Simulation summary

ωB97M-V/SMD//B3LYP-D4 gives the aqueous cleavage of the Ga-O bond of Ga(OH)2(H2O)-OGa(OH)2(H2O) (a cluster model of Ga2O3) by two HF (3 further explicit waters, etchant at 1 mol/L, its parts already together, a path on which the metal first binds the new group) (remark: this method missed its lab check; includes the metal's uptake of water; the metal may hold too few waters; forms with a further bridge, which can be much lower, were left out) a Gibbs energy of the product complex relative to the separated reactants (25 °C) of -50.2 kJ/mol.

r2SCAN meta-GGA predicts that a Zn atom (with a share of the trapped electrons; neighbours O at 1.90, 1.99 and 2.29 Å; nearest metal Zn at 2.40 Å; 1.69 Å from the defect) at an O vacancy (charge 0; the missing O was bonded to 1 Ga and 3 Zn; nearest metals Zn at 1.7 Å, Zn at 1.8 Å, Zn at 1.9 Å, Ga at 3.0 Å and Zn at 3.2 Å) in a-Ga-Zn-O (cation ratio Ga:Zn = 1:2) (remark: a learned potential made the glass; includes a lasting rearrangement of the glass) has a gain of s electrons in the atom's sphere (relative to the same atom without the defect) of 0.07.

HSE06 hybrid DFT gives the Ga_Al–N_O center in corundum (alumina) (charge +2, spin 1/2, about C1 symmetry, nucleus: N with 1 O at 1.44 Å and 3 Al at 1.96 to 2.10 Å, part of the defect and with the most spin) an isotropic ¹⁴N hyperfine coupling a of 31.4 MHz, an axial ¹⁴N hyperfine coupling b (A∥ = a + 2b) of 39.6 MHz, a quadrupole coupling eQVzz/h of ¹⁴N of -7.63 MHz, a field-gradient asymmetry η of 0.55, a net spin on the atom (in its Voronoi cell) of 0.732 electrons and a net s spin on the atom (in its PAW sphere) of 0.021 electrons.

LAK on r2SCAN geometries gives an O atom (bonded to 3 Ga; 1.72 Å from the defect) at an O vacancy (charge +2; the missing O was bonded to 3 Ga; nearest metals Ga at 1.9 Å, Ga at 1.9 Å, Ga at 2.0 Å, Ga at 3.5 Å and Ga at 3.6 Å) in a-In-Ga-O (cation ratio In:Ga = 1:5) (remark: such values missed their lab check; a learned potential made the glass) a quadrupole coupling C_Q of ¹⁷O of 4.62 MHz.

RPBE on rescaled r2SCAN geometries gives an additional Cl atom in a-Ti₃₇Al₂₇C₃₆ (averaged over supercells, no ZPE correction) (remark: not checked against measurements; a site's energy may be too low, if the glass itself settled; a most stable site has a host atom moved to another place, and a lower one may have been missed; the glass itself settled at a site, which makes this unsure; a learned potential made the glass) a solution energy at the most stable site (per atom, from Cl2 gas) of -0.37 eV.

PBEsol ΔSCF on r2SCAN+rVV10 geometries gives a C atom (in C8H20HfN2; bonded to 2 H, N and C; one of 4 alike) of the adsorbed product of the step O-H* + O-Hf(NEt2)3* → (O)2Hf(NEt2)2* + HNEt2 (earlier: Hf(NEt2)4 binds at O-H and loses NEt2 as HNEt2) on hydroxylated monoclinic HfO2(-111), with 2.3 terminal OH and 2.3 bridging OH per nm² (coverage 0.76 per nm²) (remark: not checked against measurements; the product may have lower forms) a core-level C 1s binding-energy shift (relative to C bonded to 2 H, N and C in gaseous Hf(NEt2)4, a mean over 8 such atoms) of -0.59 eV.

RPBE//rev-vdW-DF2 gives the reaction AlH2(dmap)* → AlH2* + dmap* on Al/Cu-terminated θ-CuAl2(101) (dmap: 1-dimethylamino-2-propoxide) (remark: the barrier may be far too high, as the path may not begin at the reactant's lowest pose; DFT didn't follow the whole path) an energy of the transition state relative to the gas-phase reactant of 0.37 eV.

PBEsol on HSE06 geometries gives N on O's site next to P on Si's site in HfSiO4 (space group I41/amd) (charge -1, spin 1/2, about C1 symmetry, nucleus: Si with 4 O at 1.61 to 1.63 Å, 3.65 Å from the atom with the most spin) (remark: this charge is never the stable one; not a gapped ground state in this method; the isotropic part lacks core polarization) an isotropic ²⁹Si hyperfine coupling a of -0.86 MHz and an axial ²⁹Si hyperfine coupling b (A∥ = a + 2b) of -0.90 MHz.

transition-state theory with Eckart tunneling on CCSD(T)//ωB97X-D3(BJ) predicts that the vapor-phase conversion of IrCl₃ into Ir(SiH₂Cl)Cl₄ via SiH₂Cl₂ oxidative addition (remark: the same calculation in ωB97M-V missed its lab check on rates; a large T1 diagnostic; overstated, as the saddle lies below the reactants; may be far slower at low pressure; strong spin-orbit coupling is left out; its basis overbinds saddles with such heavy atoms, so the barrier is probably too low) has a log10 of the rate constant in cm³ molecule⁻¹ s⁻¹ (100 °C, high-pressure limit) of -16.0, a log10 of the rate constant in cm³ molecule⁻¹ s⁻¹ (200 °C, high-pressure limit) of -15.8, a log10 of the rate constant in cm³ molecule⁻¹ s⁻¹ (300 °C, high-pressure limit) of -15.7 and a log10 of the rate constant in cm³ molecule⁻¹ s⁻¹ (400 °C, high-pressure limit) of -15.6.

DFT (PBEsol) predicts that the band of the C-C stretch of CH bonded to two C and Ru (the lower in wavenumber of 2 such; one mode per cell) at the reacting site after the step RuCp2 → Ru(C5H5)* + C5H5* on Ir(111) with fcc-site O at one-quarter-monolayer coverage in a (2×2) arrangement (simulation cell of 1.0 nm²) (remark: not checked against measurements; the product may have lower forms) has an infrared intensity (per cell, field normal to the surface) of 4.3 km/mol.

B3LYP-D4/C-PCM gives aqueous-phase Ge-O bond scission by H₃PO₄ in the SiGe oxide model cluster Ge(OH)₂F-OSiH₃ (explicit solvation by 3 further H2O, 1 mol dm⁻³ etchant, by an associative mechanism) (remark: this method missed its lab check) a Gibbs energy rise at 25 °C (between the two points that set ωB97M-V's barrier) of 48.4 kJ/mol.

LC-ωPBE-D3(BJ)/SMD//B3LYP-D4 gives the aqueous cleavage of the Si-Si bond of SiF3-SiH2CH3 (a cluster model of carbon-doped silicon) by HF (explicit solvation by 3 further H2O, 1 mol dm⁻³ etchant, by an associative mechanism) (remark: this method missed its lab check) a Gibbs energy barrier at 25 °C (largest rise from the reactants or any minimum reached first) of 129.4 kJ/mol and a log10 of the Eyring rate per bond in s⁻¹ (25 °C, 1 mol/L of etchant) of -9.9.

DD-PBE0 on HSE06 geometries gives the Nb_Zr–Va_O center in monoclinic zirconia (space group P2₁/c) (charge -1, spin 1, on the O site with 4 Zr at a mean 2.21 Å, about C1 symmetry, nucleus: Zr with 7 O at 2.05 to 2.29 Å, 3.43 Å from the atom with the most spin) (remark: hardly checked against measurements for such a metal; the isotropic part is numerically unsure by about 3 MHz; the isotropic part lacks core polarization) an isotropic ⁹¹Zr hyperfine coupling a of -4.79 MHz.

HSE06 + transition-state theory with a kT/h prefactor predicts that a threefold-coordinated C atom (Si_3≡C•) near the interface of SiO₂ on polar 4H-SiC faces (0.8 Å into the 4H-SiC from interface 2, the C face, (000-1), of 4H-SiC against SiO2, total charge -1, reaction: C-H → bare C + H in a nearby bond) (remark: one path at one site in one model; the bonds that change differ from those named; this method missed its lab check) has a log10 of the zero-point-corrected forward rate per second (at 125 °C) of -22.4, a log10 of the zero-point-corrected forward rate per second (at 400 °C) of -7.7, a log10 of the zero-point-corrected reverse rate per second (at 125 °C) of -13.2 and a log10 of the zero-point-corrected reverse rate per second (at 400 °C) of -2.3.

r2SCAN meta-GGA gives an O atom (bonded to 4 Zn; 2.91 Å from the defect) at an O vacancy holding one H (charge -1; as H on metal; the missing O was bonded to 1 In and 3 Zn; nearest metals Zn at 1.6 Å, Zn at 1.9 Å, In at 2.1 Å, Zn at 2.5 Å and Zn at 3.1 Å) in a-In-Zn-O (cation ratio In:Zn = 1:5) (remark: such values missed their lab check; a learned potential made the glass; it may ionize in a larger cell; metals trap two of the electrons, and in HSE06 such forms are almost never as stable as charge +1; the sign means little, as η is near 1) a quadrupole coupling C_Q of ¹⁷O of -2.27 MHz and a field-gradient asymmetry η of 0.98.

r2SCAN meta-GGA predicts that a Ga atom (bonded to 4 O; 3.39 Å from the defect) at an O vacancy (charge +2; the missing O was bonded to 3 In and 1 Ga; nearest metals In at 2.1 Å, Ga at 2.2 Å, In at 2.3 Å, In at 2.6 Å and Ga at 3.4 Å) in a-In-Ga-O (cation ratio In:Ga = 1:1) (remark: such values missed their lab check; a learned potential made the glass; the sign means little, as η is near 1) has a quadrupole coupling C_Q of ⁷¹Ga of 20.4 MHz and a field-gradient asymmetry η of 0.92.